Simulation summary

Within DFT (LDA), the (110) face of CaBrCl (calcium bromide chloride) (space group P2/m) (7.1 Å thick) (remark: doubtful: it includes the strain energy of another functional's geometry) is found to have a specific surface energy of 0.38 J/m2.